First-principles data

SnGe2Si4 (space group Cm), Sb substituting for Sn (next to 4 Si), 1 in 6 / PBEsol / calculated gap between filled and empty levels 0.000 eV
rhombohedral ordered In₀.₂₅Ga₀.₇₅S (space group R3m), neutral In on the S site (site 2 of 4), 32-atom cell / LDA (remark: doubtful: the moment doesn't fit the electron count, so bands are partly filled on this k-mesh) / calculated gap between filled and empty levels 0.000 eV
tetragonal CuAlCl₄ (space group I4̄), Zn atom occupying a Cu lattice site, 20% Zn / r²SCAN / calculated gap between filled and empty levels 0.858 eV
La6IrO12 (space group R-3), neutral O vacancy (next to 1 Ir), 38-atom cell / DSH / calculated gap between filled and empty levels 2.530 eV / net spin moment of the cell 4 μB / largest spin moment on one atom 1.178 μB
monoclinic Al₂O₃ (space group P2₁/c), P atom occupying an O lattice site (site 1 of 3), 8.33% P / HSE06 / calculated gap between filled and empty levels 0.000 eV
rhombohedral Na₂MnTeO₆ (space group R3), vanadium atom occupying a Mn lattice site, 1 in 4 / HSE06 / calculated gap between filled and empty levels 3.073 eV / net spin moment of the cell 10 μB / largest spin moment on one atom 2.771 μB
monoclinic WMo₃S₂Te₆ (space group Cm), neutral vacancy on the Te sublattice (site 5 of 6), 24-atom cell / HSE06 / calculated gap between filled and empty levels 0.000 eV
orthorhombic Ba₂Nb₂O₇ (space group Cmc2₁), Hf atom occupying a Nb lattice site (6-fold site), 1 in 8 / HISS / calculated gap between filled and empty levels 2.658 eV / net spin moment of the cell 1 μB / largest spin moment on one atom 0.539 μB
AuBe5-type UNi₅, neutral H in an interstitial position, 24-atom cell / r²SCAN / calculated gap between filled and empty levels 0.000 eV
monoclinic Ag₂In₂Se₃Te (space group C2) / LDA / calculated gap between filled and empty levels 0.131 eV
tetragonal AgHg₂InTe₄ (space group I4̄2m), Li atom occupying a Hg lattice site, 1 in 8 / mBEEF / calculated gap between filled and empty levels 0.000 eV
CuAu-type CuInS₂, O atom occupying a S lattice site, 1 in 16 / r2SCAN+SOC / calculated gap between filled and empty levels 0.093 eV
triclinic LiCl₂ (space group P1̄), Mg atom occupying a Li lattice site, 1 in 8 / evGW@r2SCAN / calculated gap between filled and empty levels 4.550 eV
tetragonal MgCu₂SnSe₄ (space group I4̄2m), neutral Mg on the Cu site, 32-atom cell / HSE06 / calculated gap between filled and empty levels 0.000 eV
triclinic InGaAsSb (space group P1), neutral vacancy on the As sublattice (next to 3 Ga and 1 In), 32-atom cell / HSE06 (remark: doubtful: a label or description may not fit the structure that was computed) / calculated gap between filled and empty levels 0.000 eV
TiZrTaSe₆, 2D form / WC / calculated gap between filled and empty levels 0.000 eV
cubic Mn₂CoAl (space group F4̄3m), Mg atom occupying a Mn lattice site (next to 4 Co and 4 Mn), 1 in 16 / HSE06 (remark: doubtful: the moment doesn't fit the electron count, so bands are partly filled on this k-mesh) / calculated gap between filled and empty levels 0.000 eV / net spin moment of the cell 62.01 μB / largest spin moment on one atom 3.756 μB
triclinic SrV₄O₁₀ (space group P1̄), Ru atom occupying a vanadium lattice site (site 3 of 4), 1 in 8 / r2SCANh / calculated gap between filled and empty levels 1.839 eV / net spin moment of the cell 5 μB / largest spin moment on one atom 0.985 μB
Sb2AsS2 (space group C2/m) / LDA / calculated gap between filled and empty levels 0.083 eV
triclinic Al₅NAs₃Sb (space group P1), Si atom occupying a Sb lattice site, 1 in 4 / LDA / calculated gap between filled and empty levels 0.000 eV
hexagonal GaSe (space group P6̄m2), Ir atom occupying a Ga lattice site (site 1 of 2), 1 in 16 / DD-r2SCANH (remark: doubtful: the step to a band edge, which was taken from another method's bands, may not hold here) / calculated gap between filled and empty levels 0.000 eV
In7P3AsSb3 (space group Cm), Ge substituting for P (site 2 of 3), 1 in 9 / HSE06 / calculated gap between filled and empty levels 0.000 eV
2H-MoS2 (space group P63/mmc), Cu substituting for Mo, 25% Cu / HSE06+D3(BJ) / calculated gap between filled and empty levels 0.000 eV
orthorhombic Mg₆CdZnO₈ (space group Cmmm), Cu atom occupying a Mg lattice site (site 2 of 2), 1 in 12 / M06-SX / calculated gap between filled and empty levels 3.758 eV / net spin moment of the cell 1 μB / largest spin moment on one atom 0.775 μB
tetragonal AgCuInGaTe₄ (space group I4̄), Hg atom occupying a Ga lattice site, 12.5% Hg / PBEsol / calculated gap between filled and empty levels 0.000 eV
ordered NiSe₁.₅S₀.₅, neutral vacancy on the S sublattice in a sheet, 36-atom cell / r²SCAN / calculated gap between filled and empty levels 0.000 eV
tetragonal In₄P₂AsSb (space group P4̄m2), Si atom occupying a Sb lattice site, 1 in 4 / SCAN+rVV10 / calculated gap between filled and empty levels 0.000 eV
RbPbAs (space group P63mc), neutral As vacancy, 24-atom cell / PBEsol / calculated gap between filled and empty levels 0.000 eV
CdZn7S6Te2 (space group P3m1), neutral S vacancy (site 6 of 6), 48-atom cell / LDA / calculated gap between filled and empty levels 0.000 eV
monoclinic Sn₂Ge₄SeTe₅ (space group Pm), neutral native Sn interstitial, 48-atom cell / WC / calculated gap between filled and empty levels 0.000 eV
trigonal ordered HfSe₀.₅Te₁.₅ (space group P3̄m1) / BEEF-vdW / calculated gap between filled and empty levels 0.000 eV
monoclinic In₅GaPSb₅ (space group Cm), neutral vacancy on the In sublattice (site 1 of 5), 36-atom cell / HSE06 / calculated gap between filled and empty levels 0.000 eV